Calculated properties

We ran OFR2 on VAu3S3Te (R3m) (remark: doubtful) and found that its electron effective mass is 1.93 m_e.
When C8H26Al2N4 (P-1) (at 1.5 GPa) is calculated with r2SCAN+D3(BJ) (remark: doubtful: the cell isn't fully relaxed), the volume is 7.4 Å³/atom.
We ran LDA on Zn2Pt4Sc3 (C2/m) (remark: doubtful: it includes the strain energy of another functional's geometry) and found that its formation energy is -0.98 eV/atom.
When TaHf3SiGe (Ama2) is calculated with optB86b-vdW, the density of states within about 0.4 eV of the Fermi level is 0.421 states/eV per atom.